rigid-ion Morse (force field) predicts that 3R-CuO2Sc (+3% biaxial strain in (10-10), no Poisson relaxation) has a ΔE vs. the undeformed cell of 28.43 meV/atom and an average in-plane stress (tensile positive) of 10.80 GPa.
PBEsol predicts that MoP (space group P-6m2) (+1.5% uniaxial strain along [1-100]) has a mean ε_trans of -0.362 %.
PBEsol gives GeC (space group R-3m) an electron band mass of 0.29 m₀.
LDA gives CdPb2S2Se (space group P-3m1, No. 164) a computed bandgap of 0.37 eV.
PBEsol gives AsB2Sb (space group P-4m2, No. 115) a Debye temperature Θ_D from the average sound velocity of 551.9 K.
HSE06 predicts that B1 calcium monoselenide has a computed bandgap of 2.94 eV. Experimentally, it has a band gap of 3.85 eV (NaCl type, single crystal, 2 K, indirect, X conduction band to Γ valence band).
CHGNet 0.3.0 (machine-learned potential) gives tetragonal SrC2 (space group I4/mmm) (+1% uniaxial strain along [110]) a ΔE vs. the undeformed cell of 0.275 meV/atom and a tension-positive uniaxial stress of 0.361 GPa.
PBEsol gives kotulskite (palladium monotelluride) (biaxially strained by -0.75% in the (0001) plane) a ρλ perpendicular to the c-axis of 11.94 10⁻¹⁶ Ω m², a ρλ along the c-axis of 6.822 10⁻¹⁶ Ω m², a ΔE vs. the undeformed cell of 1.380 meV/atom and an average in-plane stress (tensile positive) of -1.356 GPa.
PBEsol gives ordered Sr0.5Ca0.5Cd2P2 (space group C2/m, No. 12) (remark: doubtful) an average high-frequency dielectric constant of 12.02 and a static refractive index n(0) averaged over directions of 3.468.
PBEsol predicts that L12 Co3Ta (space group Pm-3m, No. 221) has an elastic stiffness c44 of 190.1 GPa, a Poisson's ratio (Voigt–Reuss–Hill average) of 0.265, a longitudinal wave velocity of the polycrystalline aggregate of 6.089 km/s, a speed of sound (shear waves, polycrystal) of 3.441 km/s and a Debye temperature Θ_D from the average sound velocity of 504.3 K.
revPBE gives copper monoiodide (CuI) (space group Cmcm, No. 63) a computed bandgap of 0.53 eV. In experiments on CuI (zincblende, F-43m), the band gap is 3.1 eV.
PET-OMat-S (machine-learned potential) gives TaW3 (space group P4/mmm) a volume per atom of 16.6 A^3/atom.
WC predicts that beta-trilithium nitride (uniaxial [1-100] strain of -1.5%) has a ΔE vs. the undeformed cell of 0.718 meV/atom and a tension-positive uniaxial stress of -1.836 GPa.
PBEsol predicts that Ba3CdO4 (space group Pm-3m, No. 221) has a formation energy from the elements of -2.14 eV per atom.
PBEsol gives AlN2W (space group P3m1, No. 156) a bulk modulus of 253 GPa.
PBEsol gives Pt5GaP (space group P4/mmm) a volume per atom of 14.9 A^3/atom.